DFT results

With PBEsol, we obtain for a (10$\bar{1}$0)-oriented surface of hexagonal Al$_{2}$InP$_{2}$As (No. 186) (6.9 Å thick film) an ionization potential of 4.97 eV.

Calculations on BaSrCaRuO6 (F-43m) with OFR2 (remark: not the ground state; doubtful: the cell and its end members may not have kept one structure) yield an energy of mixing from Ba2CaRuO6 and Sr2CaRuO6 in the Fm-3m structure of 2.172 meV/atom.

Calculations on hexagonal SnTiScN (No. 186) with HSE06 yield a computed band gap of 0.00 eV.

Calculations on a neutral As vacancy defect (Vac$_\text{As}$) (4-fold site) in trigonal Al$_{3}$B$_{3}$P$_{4}$As$_{2}$ (No. 156) (calculated in a cell of 48 atoms) with HLE16 yield a net spin moment of the cell of 1.003 μB and a largest spin moment on one atom of 0.444 μB.

Calculations on tetragonal Pd$_{4}$Fe (No. 87) with r²SCAN+rVV10 yield a volume of 14.3 Å³ per atom.

Calculations on a neutral La vacancy (8-fold site) in Mg3La4Zn (P4/mmm) (32-atom cell) with r²SCAN+D3(BJ)+SOC yield a density of states within about 0.4 eV of the Fermi level of 1.026 states/eV per atom.

Calculations on Si substituting for O in cubic SrTiO3 (Pm-3m) (1 in 24) with PBEsol yield a substitution energy of 11.17 eV.

With r²SCAN+D3(BJ)-ATM, we obtain for a Se-for-Br substitution (Se$_\text{Br}$) in tetragonal InSb$_{2}$O$_{4}$Br (No. 123) (1 out of 4) a computed widest gap near the Fermi level of 0.820 eV and a computed gap between filled and empty levels of 0.000 eV.

With r²SCAN+rVV10, we obtain for Zn substituting for Co in AgCoF4 (Cmmm) (1 in 4) (remark: not the ground state) a net spin moment of the cell of 11 μB and a largest spin moment on one atom of 3.059 μB.

With LDA, we obtain for a (001)-oriented surface of cubic ReNaF$_{6}$ (No. 225) (8.4 Å thick film) a computed band gap of 0.00 eV.

Calculations on a sheet of InGaSTe (P-3m1) (3 layers) with LDA (remark: doubtful) yield a work function of 5.29 eV.

Calculations on a Sb-for-As substitution (Sb$_\text{As}$) in monoclinic AlGa$_{2}$PAs$_{2}$ (No. 8) (1 out of 10) with PET-OMAD-S+D3(BJ) (machine-learned potential) yield a substitution energy of 0.64 eV.